First-principles data

monoclinic HfO2 [P21/c], C on O's site next to S on O's site, charge +1, at a 3-fold site of O, C1 symmetry, local vibrational mode: the only one, shared by the defect's C and S by r2SCAN meta-GGA (remark: its lab check passed, but had no case like this; may lie within the host's longitudinal optical band) => vibrational isotope shift Δν in the harmonic approximation with the defect's S changed from ³²S to ³⁴S -4.7 cm⁻¹
silicon, pair made of a substitutional selenium dopant and hydrogen at an interstitial site, charge +1, C3v symmetry, local vibrational mode: the 2nd highest of 2, a bend or wag of H across its bond to Si, 2-fold degenerate by r2SCAN meta-GGA => change in harmonic wavenumber upon deuteration at the defect's H site -225.8 cm⁻¹, ratio of harmonic wavenumbers before and after replacing the H atom in the defect with deuterium 1.397